The recoil ejection of Si from the surface of a-SiO₂ with an areal Si-CH₃ density of 4.1 per nm² (28.22 eV Si recoil perpendicular to and away from the surface, site 5.60 Å below the outermost atom, 4 Si–O surface bonds, cell area 1.45 nm², 0 K, one run) was studied in r²SCAN molecular dynamics (remark: a learned potential made the glass), where its E⊥(Si) at t = 117.99 fs equals 1.27 eV and its E⊥(Si) at t = 135.99 fs equals 1.15 eV.